{"compound": "B1 magnesium oxide", "system": "substitutional boron impurity at the magnesium site neighboring a missing oxygen atom, charge 0, spin 1/2, about Cs symmetry, nucleus: Mg with 5 O at 2.05 to 2.13 Å and 1 B at 2.48 Å, 2.48 Å from the atom with the most spin, mean of 2 alike", "method": "DD-PBE0 on HSE06 geometries", "e²qQ/h for ²⁵Mg [MHz]": -1.02, "atomic spin population (Voronoi partitioning) [electrons]": 0.052}
{"compound": "4H-SiC", "space_group": "P63mc", "system": "Mg on Si's site next to Ti on Si's site, 4H polytype, charge 0, spin 1, on the quasi-cubic site of Si and the quasi-cubic site of Si, about C1 symmetry, nucleus: Mg with 4 C at 2.04 to 2.14 Å, part of the defect, 2.14 Å from the atom with the most spin", "method": "PBEsol on HSE06 geometries", "remark": "the ground state is unsure", "e²qQ/h for ²⁵Mg [MHz]": -9.89, "atomic spin population (Voronoi partitioning) [electrons]": 0.083}